First-principles data

According to LAK on r2SCAN geometries, a Zn atom (neighbours O at 1.89 and 1.95 Å; nearest metal Ga at 3.13 Å; 1.92 Å from the defect) with the most spin in its sphere at an O vacancy (charge +1; the missing O was bonded to 2 In and 1 Zn; nearest metals Zn at 1.9 Å, In at 2.3 Å, In at 2.5 Å, Ga at 3.1 Å and Ga at 3.8 Å) in a-InGaZnO<sub>4</sub> at a low density of 5.24 g/cm³ (remark: not checked against measurements; a learned potential made the glass; the isotropic part lacks core polarization; this form is never the stable one in HSE06) has an isotropic ⁶⁷Zn hyperfine coupling of 552 MHz, a principal ⁶⁷Zn hyperfine value (smallest in size) of 543 MHz, a principal ⁶⁷Zn hyperfine value (middle in size) of 543 MHz and a principal ⁶⁷Zn hyperfine value (largest in size) of 571 MHz.